Calculated properties

A surface Si atom (bonded to 3 N, and to C of the adsorbate; 0.1 Å below the adsorbate-free surface's top heavy atom) beside reacted CH4 (split into CH3 (on Si) and H (on N)) on pristine β-Si₃N₄(0001) (coverage 0.67 per nm²) was studied in HSE06 ΔSCF on r2SCAN+rVV10 geometries (remark: its lab check passed, but had no case like this; the surface is metastable, as it has a lower form; other products may be lower), where its core-level Si 2p3/2 binding energy (from the vacuum level of the adsorbate-free surface, calibrated to one measured line) equals 105.93 eV and its core-level Si 2p3/2 binding-energy shift (relative to the substrate's own line) equals -0.89 eV.
The reaction AlI3* → AlI3(g) at the added Al atom (originally bonded to 5 F) on α-AlF₃(01-12) with an added AlF₃ monomer (1.92 nm² cell) was studied in RPBE//r2SCAN+rVV10 (remark: not checked against measurements; a state may be metastable), where its desorption energy of the etch product equals 0.78 eV.
An interstitial Cl atom in titanium nitride (TiN) (#225) (Cl takes a site of N and pushes that atom out, under 1 bar each of HCl and H2, if no compound forms) was studied in r2SCAN+rVV10 on rescaled r2SCAN geometries (remark: not checked against measurements; the small cell strains the interstitial, raising its energy), where its log10 of the solubility in Cl atoms per host atom (100 °C) equals -131.2, its log10 of the solubility in Cl atoms per host atom (400 °C) equals -74.7 and its log10 of the solubility in Cl atoms per host atom (800 °C) equals -48.4.
monoclinic (P21/c) HfO2 with Mg on 3.12% of the cation sites and compensating vacancies on 1.56% of the O sites (clamped to the polar phase's (111) plane at +3% biaxial strain, in its own lowest orientation, one quasi-random Hf31MgO63 cell) was studied in r²SCAN (remark: not checked against measurements), where its shortest edge of the pseudocubic cell equals 4.978 Å, its middle edge of the pseudocubic cell equals 5.143 Å and its longest edge of the pseudocubic cell equals 5.326 Å.
Within RPBE, gold cluster containing 4 atoms, supported on ruthenium(0001) (unreacted with the surface) (remark: the same calculation in r2SCAN+rVV10 missed its lab check; a larger cell may hold a lower, longer shape) is found to have an energy of the heaped or upright form less the flat-lying form of 0.49 eV.
Within LAK on r2SCAN geometries, a Zn atom (with a share of the trapped electrons; neighbours O at 1.93, 2.02 and 2.13 Å; nearest metal Ga at 2.35 Å; 3.72 Å from the defect) at interstitial H (charge -1; as a hydroxyl; nearest metals Ga at 2.4 Å, Zn at 2.4 Å, Ga at 2.7 Å, Ga at 2.9 Å and Ga at 2.9 Å) in a-GaZnO (Ga:Zn = 2:1) (remark: such values missed their lab check; a learned potential made the glass; metals trap two of the electrons, and in HSE06 such forms are almost never as stable as charge +1; includes a lasting rearrangement of the glass) is found to have a quadrupole coupling C_Q of ⁶⁷Zn of -21.4 MHz and a field-gradient asymmetry η of 0.65.
a layer of Me-amd* on Co(0001) (0.85 nm² cell, Me-amd: N,N'-dimethylacetamidinate) was studied in r2SCAN+rVV10//rev-vdW-DF2 (remark: not checked against measurements; a forced packing, past saturation), where its mean formation energy per adsorbate (4.7 per nm², against CH4(g), NH3(g) and H2(g)) equals 4.70 eV.
A Zn atom (bonded to 4 O; 2.69 Å from the defect) at interstitial H (charge -1; as a hydroxyl; nearest metals In at 2.5 Å, Zn at 2.5 Å, In at 2.6 Å, In at 2.6 Å and Zn at 2.7 Å) in amorphous In-Ga-Zn-O (In:Ga:Zn = 2:1:1) was studied in r²SCAN (remark: such values missed their lab check; a learned potential made the glass; metals trap two of the electrons, and in HSE06 such forms are almost never as stable as charge +1), where its quadrupole coupling C_Q of ⁶⁷Zn equals 33.5 MHz and its field-gradient asymmetry η equals 0.24.